When the (110) face of Sr4AuGa (space group P4/mmm) (10.9 Å film) is calculated with PBEsol, the mean distance to the closest neighbouring atom is 3.174 Å, the vertical distance between the film's topmost and bottommost nuclei is 8.304 Å and the shortest interatomic distance d_min is 3.095 Å.
When a (10-10) thin film of beryllium nitride (about 7 Å thick, with Mg for the outermost Be) is calculated with PBEsol, the mean distance to the closest neighbouring atom is 1.695 Å, the separation of the outermost nuclei along the surface normal is 7.130 Å and the substituent–host NN distance in the slab is 1.934 Å.
When the (10-11) face of A-type lanthanum oxide (8.9 Å film) is calculated with HSE06, the mean distance to the closest neighbouring atom is 2.280 Å, the vertical distance between the film's topmost and bottommost nuclei is 7.844 Å and the shortest interatomic distance d_min is 2.164 Å.
When a (010) film of Ca2Ga3Al (about 9 Å thick (on the ordered crystal's own axes), with In for the outermost Al) is calculated with PBEsol, the mean distance to the closest neighbouring atom is 2.789 Å, the separation of the outermost nuclei along the surface normal is 7.349 Å and the substituent–host NN distance in the slab is 2.759 Å.